Compound & Space group & Theory & Result \\
\hline
barium nickel neptunium oxide (BaNiNpO$_{6}$) & C2 & r2SCAN+U & largest local spin moment inside an integration sphere 0.98 Bohr magnetons \\
V-Ni-Rh compound V$_{6}$NiRh$_{5}$ & Immm & r2SCAN meta-GGA & largest local spin moment inside an integration sphere 0.90 Bohr magnetons \\
Sr2FeNbO6 & P21/c & r2SCAN+U & largest local spin moment inside an integration sphere 4.02 Bohr magnetons; energy of the most stable non-altermagnetic spin configuration with respect to the most stable altermagnetic one -18 meV per magnetic atom \\
nickel manganese telluride (NiMnTe$_{3}$) & R-3 & r2SCAN meta-GGA & largest local spin moment inside an integration sphere 3.91 Bohr magnetons \\